LaMg2Ru in No. 63 | DFT-r2SCAN | (ρλ)_max (worst transport axis) 23.5 ×10⁻¹⁶ Ω m²